compound, space group, system, method, remark, result, measured
LiCuInAlTe3S, P1, -, DFT (PBEsol), doubtful, mean electronic relative permittivity 8.748; long-wavelength refractive index (mean over directions) 2.958, -
orthorhombic CsLu2F7, No. 65, -, r2SCAN meta-GGA, -, mean electronic relative permittivity 2.252; long-wavelength refractive index (mean over directions) 1.501, -
triclinic Ca4AsP11, No. 1, +1% biaxial strain in the (100) plane, DFT (PBEsol), doubtful, mean electronic relative permittivity 12.19; long-wavelength refractive index (mean over directions) 3.491, -
monoclinic Mg2Si2P3Sb, No. 5, -, r2SCAN meta-GGA, doubtful, mean electronic relative permittivity 8.766; long-wavelength refractive index (mean over directions) 2.961, -
SrCaAuP, F-43m, -, N12, doubtful, mean electronic relative permittivity 27.43; long-wavelength refractive index (mean over directions) 5.238, -
tetragonal Mo3WO12, No. 75, -, DFT (PBEsol), doubtful, mean electronic relative permittivity 8.364; long-wavelength refractive index (mean over directions) 2.892, -
hexagonal NaBrF2, No. 194, at 4 GPa, DFT (PBEsol), doubtful, mean electronic relative permittivity 2.596; long-wavelength refractive index (mean over directions) 1.611, -
rhombohedral GaAl3BP5, No. 160, -1% biaxial strain in the (0001) plane, r2SCAN meta-GGA, doubtful, mean electronic relative permittivity 8.359; long-wavelength refractive index (mean over directions) 2.891, -
tetragonal Ag4Au2TaNbSe8, No. 115, -, r2SCAN meta-GGA, -, mean electronic relative permittivity 5.796; long-wavelength refractive index (mean over directions) 2.408, -
tetragonal CsCd2GaSe4, No. 121, -, r2SCAN meta-GGA, doubtful, mean electronic relative permittivity 6.954; long-wavelength refractive index (mean over directions) 2.637, -
monoclinic Li4Zn4AsP3, No. 8, -, DFT (PBEsol), doubtful, mean electronic relative permittivity 12.02; long-wavelength refractive index (mean over directions) 3.466, -
hexagonal KBrI2, No. 194, -, r2SCAN+D3(BJ), -, mean electronic relative permittivity 3.548; long-wavelength refractive index (mean over directions) 1.884, -
monoclinic Ba4RhAsBrCl, No. 10, -, r2SCAN meta-GGA, doubtful, mean electronic relative permittivity 6.418; long-wavelength refractive index (mean over directions) 2.533, -
tetragonal Tl2PtBr4Cl2, No. 139, -, DFT (PBEsol), doubtful, mean electronic relative permittivity 5.424; long-wavelength refractive index (mean over directions) 2.329, -
Sr3GeN3, R-3, -, DFT (PBEsol), doubtful, mean electronic relative permittivity 8.160; mean lattice thermal conductivity at 300 K 4.385 W/(m K); lattice thermal conductivity across the c axis at 300 K 4.527 W/(m K); lattice thermal conductivity along the c axis at 300 K 4.100 W/(m K); mean lattice thermal conductivity at 300 K with a single isotope of each element 4.400 W/(m K); long-wavelength refractive index (mean over directions) 2.857, -
triclinic CsRb3H4Se4, No. 1, -1% uniaxial strain along [100], r2SCAN+D3(BJ)-ATM, -, mean electronic relative permittivity 2.867; long-wavelength refractive index (mean over directions) 1.693, -
tetragonal BeAl2Se4, No. 82, -, DFT (PBEsol), -, mean electronic relative permittivity 6.413; long-wavelength refractive index (mean over directions) 2.532; birefringence (extraordinary less ordinary index) 0.003, -
tetragonal SnGeO4, No. 109, -, r2SCAN meta-GGA, -, mean electronic relative permittivity 4.135; long-wavelength refractive index (mean over directions) 2.033, -
monoclinic Cs2BaZn2Se4, No. 12, -, r2SCAN meta-GGA, -, mean electronic relative permittivity 4.505; long-wavelength refractive index (mean over directions) 2.122, -
Ga2O3, Pbcn, -, r2SCAN meta-GGA, -, mean electronic relative permittivity 4.203; long-wavelength refractive index (mean over directions) 2.050, "Ga2O3 (C2/m): refractive index 1.93; Ga2O3 (β, C2/m): electronic permittivity 3.53"
chalcopyrite AgGaS2, I-42d, -, DFT-LDA, doubtful, mean electronic relative permittivity 7.720; long-wavelength refractive index (mean over directions) 2.779, "electronic permittivity 5.7 (chalcopyrite), refractive index 2.32 (chalcopyrite)"
tetragonal Li2PbGeTe4, No. 121, -, r2SCAN meta-GGA, doubtful, mean electronic relative permittivity 11.33; long-wavelength refractive index (mean over directions) 3.366, -
trigonal Li2Nb2Se3Te, No. 156, -, DFT-LDA, doubtful, mean electronic relative permittivity 14.06; long-wavelength refractive index (mean over directions) 3.750, -
Mg2BiAsO6, Cmcm, -, r2SCAN meta-GGA, -, mean electronic relative permittivity 3.435; long-wavelength refractive index (mean over directions) 1.853, -
cubic Ca3HgF8, No. 221, -, DFT (PBEsol), -, mean electronic relative permittivity 2.594; long-wavelength refractive index (mean over directions) 1.611; birefringence (extraordinary less ordinary index) 0.000, -
trigonal Ca3SrNb2O9, No. 164, -, r2SCAN+D3(BJ), -, mean electronic relative permittivity 3.708; long-wavelength refractive index (mean over directions) 1.925; birefringence (extraordinary less ordinary index) -0.155, -
tetragonal KSrSb, No. 129, -, DFT (PBEsol), doubtful, mean electronic relative permittivity 6.286; long-wavelength refractive index (mean over directions) 2.507, -
rhombohedral CsAgF6, No. 166, at 1.5 GPa, DFT-LDA, -, mean electronic relative permittivity 3.053; long-wavelength refractive index (mean over directions) 1.747; birefringence (extraordinary less ordinary index) -0.073, -
monoclinic YTl2BiSe4, No. 10, -, DFT (PBEsol), doubtful, mean electronic relative permittivity 13.15; long-wavelength refractive index (mean over directions) 3.627, -
monoclinic CdMg2S2O, No. 8, -, r2SCAN+D3(BJ), doubtful, mean electronic relative permittivity 4.368; long-wavelength refractive index (mean over directions) 2.090, -
rhombohedral Sc6YGaO12, No. 148, -, r2SCAN+D3(BJ), -, mean electronic relative permittivity 4.175; long-wavelength refractive index (mean over directions) 2.043; birefringence (extraordinary less ordinary index) -0.009, -
MgZn5TeSSe4, Cm, -, DFT (PBEsol), doubtful, mean electronic relative permittivity 6.984; long-wavelength refractive index (mean over directions) 2.643, -